Ti4CSb2(001) (I4/mmm), thickness t = 21.0 Å by MS-PBEl → density of states N(E) averaged over approximately EF ± 0.2 eV 0.879 states/eV per atom
AuGaGeSe4 (C2) by TM (remark: doubtful) → directionally averaged hole effective mass (harmonic mean) 0.268 m_0
La2Pt2Pd4B (I4/mmm), neutral N interstitial defect, supercell size: 36 atoms by r²SCAN → density of states N(E) averaged over approximately EF ± 0.4 eV 0.281 states/eV per atom
B20 NiSi (P213), W substituting for Si, 1 in 16 by HSE06 → density of states N(E) averaged over approximately EF ± 0.4 eV 0.297 states/eV per atom